Calculated properties

crystal & symmetry & system & theory & remark & result \\
\hline
copper thiophosphate & I4̄2m & - & DFT (r2SCAN) & - & m_e* 0.59 m₀ \\
ordered In₀.₈Al₀.₂P₀.₈Sb₀.₂ & Imm2 & - & DFT (LDA) & doubtful: the gap is so narrow that the bands may be inverted & m_e* 0.05 m₀ \\
InAlTe3 & C2/m & - & HSE06+D3(BJ) & - & lowest optical-branch frequency at the BZ center (negative for an imaginary mode) 33.65 cm^-1 \\
ordered ZrS₀.₅Se₀.₅Te & R3m & - & HISS & - & calculated E_g^dir 1.499 eV \\
Rh2Co3Ni & C2/m & +1% uniaxial strain along [001] & HSE12s & - & calculated band gap 0.00 eV \\
Cr₆PdPtN₂ & Fm3̄m & sheared by +4.5% between the [001] and [110] axes & DFT (r2SCAN) & doubtful: two programs disagree under PBEsol & magnetic moment per atom 1.08 μB per atom \\
ZrMnCoGe & F4̄3m & (001)-plane biaxial strain: +3% & DFT (PBEsol) & - & volume 13.8 Å³/atom \\
TiFeNiAl & F-43m & - & HSE03 & doubtful & largest on-site spin moment 1.644 Bohr magnetons \\
HfAuAl & F4̄3m & - & DFT (r2SCAN) & - & m_h* (harmonic average over directions) 0.940 m₀ \\
GaAl3 & C2/m & - & SCAN & - & electronic density of states near the Fermi level (within about 0.2 eV) 0.378 states/eV per atom; avg. Fermi velocity v_F 12.70 10⁵ m/s \\
ZrIrZnIn & F-43m & - & PET-OMat-S (machine-learned potential) & - & volume 17.7 Å³/atom \\
Sr₂LaTaO₆ & R3̄ & - & hybrid DFT (HSE06) & - & calculated band gap 5.16 eV \\